Computed values

Zr2TaC3 (space group P-3m1) was studied in DFT-PBEsol, where its bulk resistivity × MFP, c direction equals 12.43 10⁻¹⁶ Ω m².

hcp yttrium (space group P63/mmc, no. 194) was studied in DFT-PBE, where its bulk resistivity × MFP, c direction equals 6.162 10⁻¹⁶ Ω m², its Hill shear modulus equals 25.67 GPa, its E_Hill equals 63.94 GPa, its C11 equals 76.66 GPa, its C12 equals 25.97 GPa and its C13 equals 22.84 GPa. Experiment gives Y (P63/mmc) a shear modulus of 25.6 GPa (298 K), a Young's modulus of 63 GPa (polycrystal, 298 K), a C11 of 77.9 GPa, a C12 of 29.2 GPa (hexagonal, single crystal, 298 K) and a C13 of 20 GPa (α, single crystal).

cubic Laves phase HfZn2 (-0.8% biaxial strain parallel to (001)) was studied in DFT-PBEsol, where its bulk resistivity × MFP, c direction equals 8.517 10⁻¹⁶ Ω m², its strain energy per atom equals 1.438 meV/atom and its mean in-plane stress (negative in compression) equals -1.881 GPa.

tetragonal YNi2B2C (yttrium nickel borocarbide) (space group I4/mmm, no. 139) (-3% biaxial strain parallel to (001)) was studied in DFT-PBEsol, where its bulk resistivity × MFP, c direction equals 9.217 10⁻¹⁶ Ω m², its strain energy per atom equals 20.83 meV/atom and its mean in-plane stress (negative in compression) equals -11.67 GPa.

Within DFT-PBEsol, Sn2CuIn (space group P-6m2) is found to have a bulk resistivity × MFP, c direction of 9.898 10⁻¹⁶ Ω m².

trigonal TaZr2C2N (space group P3m1, no. 156) (constrained to the HfZr2C2N lattice) was studied in DFT-PBEsol, where its bulk resistivity × MFP, c direction equals 14.88 10⁻¹⁶ Ω m².

rock-salt titanium carbide (space group Fm-3m, no. 225) (-1.2% biaxial strain parallel to (001)) was studied in rev-vdW-DF2, where its bulk resistivity × MFP, c direction equals 22.92 10⁻¹⁶ Ω m², its strain energy per atom equals 5.711 meV/atom and its mean in-plane stress (negative in compression) equals -7.667 GPa.

antiperovskite Ni3CdN (+3% biaxial strain parallel to (001)) was studied in DFT-PBEsol, where its bulk resistivity × MFP, c direction equals 11.90 10⁻¹⁶ Ω m², its strain energy per atom equals 19.79 meV/atom and its mean in-plane stress (negative in compression) equals 8.972 GPa.